Rh2Si3Te3 [R-3, No. 148] by r²SCAN+rVV10 -> volume 21 Å³ per atom
Ga2Li [P4/nmm, No. 129] by r2SCAN -> volume 18 Å³ per atom
Hf2NSn MAX phase [P63/mmc, No. 194] by PBEsol -> resistivity at 300 K 15 μΩ cm
K2O6TiU [Fm-3m, No. 225] by r2SCAN -> electronic permittivity 5.61, lowest optical vibration at Γ 127 cm⁻¹, highest vibration at Γ, with the longitudinal shift 822 cm⁻¹, mean frequency of the polar vibrations 152 cm⁻¹
Cu9Ga13S24 [P-4, No. 81] by r2SCAN -> mean electron mass 0.49 electron masses
cadmium chloride [R-3m, No. 166] by r²SCAN+rVV10 (remark: without LO-TO splitting) -> top optical phonon 233 cm⁻¹
KNb2O5 [I41/amd, No. 141], wavelength: 633, thickness: 10 by PBEsol, for the best-conducting or the mean polarisation -> energy of the lowest plasmon for the best-conducting or the mean polarisation 1.50 eV
MgNa2O2 [Pnma, No. 62] by r2SCAN -> energy of formation -1.9 eV per atom